HISS predicts that the Y₂Ti₂O₅S₂ (101) surface (I4/mmm, #139) (11.1 Å thick film) has an ionisation energy of 5.69 eV.
r2SCAN gives NbMoW₅ (Cm, #8) a V/N of 16.2 Å3/atom.
sX-LDA predicts that Co₃IrSb₄P₄ (P1, #1) (remark: doubtful: it includes the strain energy of another functional's geometry) has a ΔH_mix relative to IrSbP (P21/c) and CoSbP (P21/c) of 16.70 meV/atom.
r2SCAN predicts that Fr3K2AgP2 (R-3m) has a heat of formation of -0.31 eV/atom.
LDA gives ordered SnCd₀.₂₅Hg₀.₇₅Se₂ (R3m, #160) (remark: doubtful: it includes the strain energy of another functional's geometry) a ΔH_mix relative to SnHgSe₂ (R3m) and SnCdSe₂ (R3m) of -0.194 meV/atom.
HSEsol predicts that the BaCuBiSe₃ (010) surface (P2₁/m, #11) (6.2 Å thick film) has an E_vac − E_CBM of 3.29 eV.
PBEsol gives W_{Ti} (11-fold site) in Ti (P6/mmm, #191) (1-in-48 replacement) an electronic DOS in a window of about ±0.4 eV centered on the Fermi energy of 1.181 states/eV per atom.
PBEsol predicts that K₂FeNiCl₆ (C2, #5) has an average distance from Ni to its 4 nearest neighbors of 2.226 Å.
MACE-MPA-0 (machine-learned potential) predicts that ordered LaCuAl₂.₅Ga₀.₅ (Amm2, #38) has a V/N of 19.7 Å3/atom.
LDA predicts that the (010) face of cobaltite (CoAsS) (11.0 Å thick film) has an E_vac − E_CBM of 4.79 eV.
HSE06 gives the AuSn (001) surface (Pnma, #62) (11.1 Å thick film) (remark: doubtful: it includes the strain energy of another functional's geometry) a γ_surf of 0.61 J m⁻².
PBEsol gives Ga2B4As3Sb3 (P3m1) a computed HOMO-LUMO gap of 0.148 eV.
PBEsol predicts that the ZrTi₅ (101̄0) surface (P6̄2m, #189) (4.4 Å thick film) has an electronic DOS in a window of about ±0.2 eV centered on the Fermi energy of 2.070 states/eV per atom.
PBEsol+DMFT gives V₂S₃ (R3̄c, #167) a long-time d-shell moment in the paramagnet (maximum over sites) of 0.589 μ_B, a largest equal-time local magnetic moment of any d shell of 1.943 μ_B and an effective mass enhancement of 1.733.
r2SCAN gives neutral V_{Pt} (site 3 of 4) in Ca₂Pt₇CuP₃ (I4̄m2, #119) (26-atom supercell, elemental reference states) an E_form of 1.30 eV.
r2SCAN predicts that vanadium incorporated on the Ti sublattice in tetragonal perovskite PbTiO₃ (doped with 8.33% vanadium) has a computed maximum bandgap in the neighbourhood of the Fermi energy of 1.230 eV and a computed HOMO-LUMO gap of 1.230 eV.
LDA gives YAgS2 (P212121) (remark: doubtful: it includes the strain energy of another functional's geometry) a heat of formation of -1.42 eV/atom.
HSE06 gives the Hf₈Sn (101) surface (I4/mmm, #139) (7.8 Å thick film) a workfunction of 3.50 eV.
r2SCAN+SOC gives Mg_{Ag} (site 2 of 3) in Pt₃Ag₅ (P4/mmm, #123) (1-in-20 replacement) (remark: doubtful: it includes the strain energy of another functional's geometry) a ΔE_sub of -1.29 eV.
LDA predicts that Se_{Al} in zinc blende AlP (1-in-27 replacement) (remark: doubtful) has a net magnetic moment of the simulation cell (spin only) of 0.250 μ_B and a largest atomic spin magnetic moment of 0.035 μ_B.
PBEsol predicts that Ni4Co2AuIn3 (Pm) has an electronic DOS in a window of about ±0.4 eV centered on the Fermi energy of 1.062 states/eV per atom, a spin polarization around the Fermi energy of -50.17 %, a largest atomic spin magnetic moment of 1.849 μ_B and a ΔH_mix relative to Ni₄Au₃In₃ (P2/m) and Ni₄Co₃In₃ (P2/m) of -6.722 meV/atom.
r2SCAN+rVV10 gives Pt6Ni5Al (C2/m) an electronic DOS in a window of about ±0.4 eV centered on the Fermi energy of 0.857 states/eV per atom, a spin polarization around the Fermi energy of -56.95 % and a largest atomic spin magnetic moment of 0.990 μ_B.
r2SCAN gives I_{Se} (site 1 of 3) in ordered PtSSe₀.₆Te₀.₄ (P3m1, #156) (1-in-9 replacement) (remark: doubtful: it includes the strain energy of another functional's geometry) a ΔE_sub of 0.73 eV.
r2SCAN gives the (100) surface of Ta3Pd (Cmmm) (10.3 Å film) a γ_surf of 2.74 J m⁻².
r2SCAN predicts that the Pd₂AuBi₄ (101̄1) surface (R3̄m, #166) (11.8 Å thick film) has a mean nearest-neighbor separation of 2.837 Å, a separation of the film's two opposite outermost atomic planes of 10.36 Å and a minimum interatomic distance of 2.772 Å.
r2SCAN gives the Y₄Pd₂Ag (101̄1) surface (R3̄m, #166) (4.2 Å thick film) a γ_surf of 1.03 J m⁻².
HSE06 predicts that Te substituting for Sb in In4P3Sb (Amm2) (1 in 4) has a computed maximum bandgap in the neighbourhood of the Fermi energy of 0.540 eV and a computed HOMO-LUMO gap of 0.000 eV.
PET-OMat-S (machine-learned potential) predicts that Ru8SiGe3 (Pm) has a V/N of 13.8 Å3/atom.
GW (G0W0@r2SCAN) predicts that ZnBi2F12 (P-1) has a computed bandgap energy of 5.57 eV.
HSE12 predicts that the (100) surface of SrMnGe (P4/nmm) (6.0 Å film) (remark: doubtful: it includes the strain energy of another functional's geometry) has a γ_surf of 1.21 J m⁻².
r2SCAN+D3(BJ) gives a 2D slab of Ti₂CF₂ MXene (3-layer) a workfunction of 4.62 eV.
OFR2 predicts that RhPt3In (Cmcm) (remark: doubtful: it includes the strain energy of another functional's geometry) has a heat of formation of -0.25 eV/atom.